Simulation summary

InNaO in #123 by SevenNet-l3i5 (machine-learned potential) -> VRH shear modulus G 35.41 GPa, Hill Young's modulus E$_H$ 80.63 GPa, Γ-point frequency of the computational cell's topmost phonon branch 335.1 cm-1